{"formula": "zinc-blende InP", "sg": "F-43m", "case": "Se on P's site next to Sn on In's site", "xc": "DFT-r2SCAN", "pair binding energy (positive = bound) for Se(P)^• + Sn(In)^• ⇌ (Se(P)-Sn(In))^•• [eV]": -0.51}
{"formula": "GaAs", "case": "Si replacing Ga next to a Ga vacancy defect", "xc": "DFT-HSE06", "remark": "v_Ga can rearrange into a lower defect", "pair binding energy (positive = bound) for E_F at the VBM [eV]": 0.20, "pair binding energy (positive = bound) for E_F at midgap [eV]": 0.88, "pair binding energy (positive = bound) for E_F at the CBM [eV]": 0.90, "pair binding energy (positive = bound) for neutral defects [eV]": 1.55}
{"formula": "low quartz (SiO2)", "case": "C replacing Si next to N replacing O", "xc": "DFT-r2SCAN", "remark": "C_Si–N_O(+2) has rearranged away from the named sites", "pair binding energy (positive = bound) for C(Si)^• + N(O)^• ⇌ (C(Si)-N(O))^•• [eV]": 1.55}
{"formula": "ZnTe", "sg": "F-43m", "case": "N on Te's site next to a vacancy of Zn", "xc": "DFT-HSE06", "remark": "N_Te–v_Zn can rearrange into a lower defect", "pair binding energy (positive = bound) for N(Te)′ + Vac(Zn)^× + h⁺ ⇌ (N(Te)-Vac(Zn))^× [eV]": 0.34, "pair binding energy (positive = bound) for N(Te)′ + Vac(Zn)^× ⇌ (N(Te)-Vac(Zn))′ [eV]": 0.00, "pair binding energy (positive = bound) for N(Te)′ + Vac(Zn)′ ⇌ (N(Te)-Vac(Zn))′′ [eV]": -0.14, "pair binding energy (positive = bound) for N(Te)′ + Vac(Zn)′′ ⇌ (N(Te)-Vac(Zn))′′′ [eV]": -1.21}
{"formula": "beta-Si3N4", "case": "Al replacing Si next to an O interstitial", "xc": "PBE0", "remark": "the host may rearrange around Al_Si–O_i(-3); the host may rearrange around O_i(-2)", "pair binding energy (positive = bound) for Al(Si)′ + O(i)′′ ⇌ (Al(Si)-O(i))′′′ [eV]": -0.62}
{"formula": "monoclinic HfO2", "case": "Zr replacing Hf next to an O interstitial", "xc": "DFT-r2SCAN", "pair binding energy (positive = bound) for Zr(Hf)^× + O(i)^•• ⇌ (Zr(Hf)-O(i))^•• [eV]": 0.04, "pair binding energy (positive = bound) for Zr(Hf)^× + O(i)^× ⇌ (Zr(Hf)-O(i))^× [eV]": 0.06, "pair binding energy (positive = bound) for Zr(Hf)^× + O(i)′′ ⇌ (Zr(Hf)-O(i))′′ [eV]": 0.09}
{"formula": "corundum (Al2O3)", "case": "Zn replacing Al next to an Al vacancy defect", "xc": "DFT-HSE06", "remark": "Zn_Al–v_Al(0) can rearrange into a lower defect; Zn_Al–v_Al can rearrange into a lower defect; the host may rearrange around v_Al(+1); v_Al can rearrange into a lower defect", "pair binding energy (positive = bound) for Zn(Al)′ + Vac(Al)^• ⇌ (Zn(Al)-Vac(Al))^× [eV]": 0.62}
{"formula": "cuprite Cu2O", "case": "Na replacing Cu next to a H interstitial", "xc": "DFT-HSE06", "remark": "Na_Cu–H_i(-1) is lower with its parts further apart; the host may rearrange around H_i(-1)", "pair binding energy (positive = bound) for E_F at the CBM [eV]": 0.15}
{"formula": "BN", "sg": "F-43m", "case": "S on N's site next to interstitial H", "xc": "DFT-r2SCAN", "pair binding energy (positive = bound) for S(N)^• + H(i)′ ⇌ (S(N)-H(i))^× [eV]": 1.56}
{"formula": "rhombohedral perovskite LaAlO3", "case": "N replacing O next to a H interstitial", "xc": "DFT-HSE06", "pair binding energy (positive = bound) for neutral defects [eV]": 4.96}
{"formula": "Si", "case": "substitutional Sb next to substitutional Te", "xc": "DFT-r2SCAN", "pair binding energy (positive = bound) for Sb(Si)^• + Te(Si)^•• ⇌ (Sb(Si)-Te(Si))^••• [eV]": -0.99, "pair binding energy (positive = bound) for Sb(Si)^• + Te(Si)^• ⇌ (Sb(Si)-Te(Si))^•• [eV]": -0.41, "pair binding energy (positive = bound) for Sb(Si)^• + Te(Si)^× ⇌ (Sb(Si)-Te(Si))^• [eV]": 0.18}
{"formula": "HfZrO4", "sg": "Pc", "case": "Sc on Hf's site next to Y on Hf's site, an ordered alloy", "xc": "DFT-r2SCAN", "pair binding energy (positive = bound) for Sc(Hf)^× + Y(Hf)^× ⇌ (Sc(Hf)-Y(Hf))^× [eV]": 0.06, "pair binding energy (positive = bound) for Sc(Hf)′ + Y(Hf)′ ⇌ (Sc(Hf)-Y(Hf))′′ [eV]": -0.14}
{"formula": "InGaZnO4", "sg": "P2/m, #10", "case": "Sn replacing In next to a F interstitial, modeled as an ordered alloy", "xc": "DFT-HSE06", "remark": "Sn_In–F_i(+2) can rearrange into a lower defect; Sn_In–F_i can rearrange into a lower defect; F_i(+1) can rearrange into a lower defect; F_i can rearrange into a lower defect", "pair binding energy (positive = bound) for Sn(In)^• + F(i)^• ⇌ (Sn(In)-F(i))^•• [eV]": -0.60}
{"formula": "ZrSiO4", "sg": "I41/amd, #141", "case": "F replacing O next to P replacing Si", "xc": "PBE0", "pair binding energy (positive = bound) for F(O)^• + P(Si)^• ⇌ (F(O)-P(Si))^•• [eV]": -1.16}
{"formula": "MgO", "sg": "Fm-3m", "case": "B on Mg's site next to F on O's site", "xc": "DFT-HSE06", "remark": "B_Mg–F_O can rearrange into a lower defect; some electrons of B_Mg(-2) may be the host's own", "pair binding energy (positive = bound) for E_F at the CBM [eV]": 1.87}
{"formula": "bromellite (BeO)", "case": "F replacing O next to F replacing O", "xc": "PBE0", "remark": "F_O–F_O(-3) may not be converged", "pair binding energy (positive = bound) for F(O)′′ + F(O)′ ⇌ (F(O)-F(O))′′′ [eV]": 1.49}
{"formula": "zinc-blende Si0.5Ge0.5", "case": "C replacing Si next to a Ge vacancy defect, modeled as an ordered alloy", "xc": "DFT-HSE06", "remark": "C_Si–v_Ge(-1) can rearrange into a lower defect; C_Si(0) can rearrange into a lower defect; v_Ge(-1) can rearrange into a lower defect", "pair binding energy (positive = bound) for E_F at midgap [eV]": 0.36}
{"formula": "β-Ga2O3", "case": "Li replacing Ga next to Zr replacing Ga", "xc": "DFT-HSE06", "pair binding energy (positive = bound) for Li(Ga)^• + Zr(Ga)^• ⇌ (Li(Ga)-Zr(Ga))^•• [eV]": -0.17, "pair binding energy (positive = bound) for Li(Ga)^× + Zr(Ga)^• ⇌ (Li(Ga)-Zr(Ga))^• [eV]": 0.21, "pair binding energy (positive = bound) for Li(Ga)′ + Zr(Ga)^• ⇌ (Li(Ga)-Zr(Ga))^× [eV]": 0.77, "pair binding energy (positive = bound) for Li(Ga)′′ + Zr(Ga)^• ⇌ (Li(Ga)-Zr(Ga))′ [eV]": 1.19}
{"formula": "rutile GeO2", "sg": "P42/mnm, #136", "case": "Ge vacancy defect next to an O vacancy defect", "xc": "DFT-HSE06", "remark": "v_Ge–v_O can rearrange into a lower defect; v_Ge can rearrange into a lower defect", "pair binding energy (positive = bound) for E_F at midgap [eV]": 4.37}
{"formula": "bixbyite In2O3", "case": "Si replacing In next to an In vacancy defect", "xc": "DFT-r2SCAN", "remark": "the host may rearrange around Si_In–v_In(+1)", "pair binding energy (positive = bound) for Si(In)^• + Vac(In)^× ⇌ (Si(In)-Vac(In))^• [eV]": 1.19}
{"formula": "ZnO", "case": "Ag replacing Zn next to N replacing O", "xc": "DFT-HSE06", "remark": "the host may rearrange around N_O(+3)", "pair binding energy (positive = bound) for Ag(Zn)^× + N(O)^••• ⇌ (Ag(Zn)-N(O))^••• [eV]": 1.57}
{"formula": "4H-SiC", "case": "Ge replacing Si next to Sc replacing Si", "xc": "DFT-r2SCAN", "pair binding energy (positive = bound) for Ge(Si)^× + Sc(Si)^× ⇌ (Ge(Si)-Sc(Si))^× [eV]": -0.06, "pair binding energy (positive = bound) for Ge(Si)^× + Sc(Si)′ ⇌ (Ge(Si)-Sc(Si))′ [eV]": -0.07}
{"formula": "zinc-blende ZnS", "case": "Na replacing Zn next to a S vacancy defect", "xc": "DFT-HSE06", "pair binding energy (positive = bound) for Na(Zn)′ + Vac(S)^•• ⇌ (Na(Zn)-Vac(S))^• [eV]": 1.41, "pair binding energy (positive = bound) for Na(Zn)′ + Vac(S)^× ⇌ (Na(Zn)-Vac(S))′ [eV]": 0.84}
{"formula": "GaN", "case": "Ca replacing Ga next to a Ga vacancy defect", "xc": "DFT-r2SCAN", "remark": "Ca_Ga–v_Ga can rearrange into a lower defect", "pair binding energy (positive = bound) for Ca(Ga)′ + Vac(Ga)′′ ⇌ (Ca(Ga)-Vac(Ga))′′′ [eV]": -0.41}